Simulation summary

## clean InP(111)A-2×2, reaction As4(g) → As4* (adsorption of a growth species), 1.80 nm² cell
HSE06-D3(BJ)//r2SCAN+rVV10 results
remark: not checked against measurements
adsorption energy (negative values indicate binding): -0.99 eV

## bare (001) face of AlAs with the β-type centered (4×4) reconstruction, reaction As2(g) → As2* (adsorption of a growth species), 1.28 nm² cell
RPBE//r2SCAN+rVV10 results
remark: not checked against measurements; a bond of the slab itself opens; includes a rearrangement of the surface
adsorption energy (negative values indicate binding): -0.24 eV

## atomic N on the Al-terminated γ-TiAl(110) surface, indices of the four-atom cell, 1.5 N atoms/nm², most stable site
BEEF-vdW on rescaled rev-vdW-DF2 geometries results
remark: the same calculation in rev-vdW-DF2 missed its lab check on pure metals
E_ads(N) vs. NH3(g) − 3/2 H2(g) (exothermic if < 0): -1.03 eV

## S(ads) on the Si-terminated (011) face of IrSi, axes b < a < c, 1.3 S atoms/nm², most stable site
r2SCAN+rVV10 on rescaled rev-vdW-DF2 geometries results
remark: the same calculation in rev-vdW-DF2 missed its lab check on pure metals
adsorption energy Ead of sulfur with μ_S = E(H2S) − E(H2) (gas-phase molecules, Ead < 0 exothermic): -1.27 eV

## atomic B on the stepped Ru(10-15) surface, 1.0 B atoms/nm², most stable site
r2SCAN+rVV10 on rescaled rev-vdW-DF2 geometries results
remark: the same calculation in rev-vdW-DF2 missed its lab check on pure metals
E_ads(B) vs. BH3(g) − 3/2 H2(g) (exothermic if < 0): -1.95 eV

## one Ar atom on free-standing monolayer 1H-MoSe2 with O in place of one Se of the upper face
HSE06-D3(BJ) on r2SCAN+rVV10 geometries results
remark: r2SCAN+rVV10 missed its lab check on the few such cases measured
adsorption energy in the physisorption well on the upper side, negative if bound: -0.197 eV
adsorption energy (in its physisorption well on the way out below, negative if bound): -0.127 eV